Computed values

clean Cu(111), reaction Ru(EtCp)2 → Ru(EtCp)* + EtCp* (Ru(EtCp)2 = bis(ethylcyclopentadienyl)ruthenium) at a full inhibitor layer of benzenethiol (bound by PhSH → C6H5S* + ½ H2; 5.4 per nm²), surface cell area 1.48 nm², p = 10 Pa by transition-state theory on optB88-vdW//r²SCAN+rVV10 (remark: not checked against measurements; a surface atom is drawn up, over an unknown barrier; from a constrained structure, not a true saddle; the final products' energy is unknown; with estimated vibrations) → log10 of the net rate per site in s⁻¹, ignoring competing reactions (150 °C) -32.6, log10 of the net rate per site in s⁻¹, ignoring competing reactions (250 °C) -26.5, log10 of the net rate per site in s⁻¹, ignoring competing reactions (350 °C) -22.3
a-Si₃N₄ slab terminated by NH₂ (4.3 nm⁻²) and NH (4.3 nm⁻²), reaction [C5H9O2]* + MoCl5 → Cl* + [C5H9O2]MoCl4 at a full inhibitor layer of pivalic acid (bound by tBuCOOH + NH2* → C5H9O2* + NH3; 3.4 per nm²), less one molecule per cell,, surface cell area 1.16 nm², p = 10 Pa by transition-state theory on rev-vdW-DF2//r²SCAN+rVV10 (remark: not checked against measurements; its edge-sharing tetrahedra may be unusually reactive; one patch of a glass that a learned potential made; the slab has a lower form; with estimated vibrations) → log10 of the net rate per site in s⁻¹, ignoring competing reactions (250 °C) -20.3, log10 of the net rate per site in s⁻¹, ignoring competing reactions (400 °C) -16.3, log10 of the net rate per site in s⁻¹, ignoring competing reactions (550 °C) -13.7
amorphous TiO₂ with 4.1 OH/nm², reaction [C6H6N]* + HfCl4 → Cl* + [C6H6N]HfCl3 at a full inhibitor layer of aniline (bound by aniline + OH* → C6H6N* + H2O; 2.7 per nm²), less one molecule per cell,, surface cell area 1.46 nm², p = 10 Pa by transition-state theory on r²SCAN+rVV10 (remark: not checked against measurements; in the adsorbed product the ligand only bridges to the surface; no saddle was found; one patch of a glass that a learned potential made; the product can fall back, so it assumes a further step that takes 1 s; the products lie above the transition state; with estimated vibrations) → log10 of the net rate per site in s⁻¹, ignoring competing reactions (150 °C) -12.4, log10 of the net rate per site in s⁻¹, ignoring competing reactions (250 °C) -7.6, log10 of the net rate per site in s⁻¹, ignoring competing reactions (350 °C) -3.3
clean Ru(0001), reaction RuCpEt(CO)2 → Ru(C5H5)Et(CO)* + CO* (RuCpEt(CO)2 = dicarbonyl(cyclopentadienyl)(ethyl)ruthenium) at a full inhibitor layer of aniline (bound by aniline → C6H6N* + ½ H2; 1.9 per nm²), surface cell area 1.57 nm², p = 10 Pa by transition-state theory on rev-vdW-DF2//r²SCAN+rVV10 (remark: not checked against measurements; the inhibitors move aside, over an unknown barrier; the product can fall back, so it assumes a further step that takes 1 s; with estimated vibrations) → log10 of the net rate per site in s⁻¹, ignoring competing reactions (150 °C) 3.4, log10 of the net rate per site in s⁻¹, ignoring competing reactions (250 °C) 1.8, log10 of the net rate per site in s⁻¹, ignoring competing reactions (350 °C) -0.8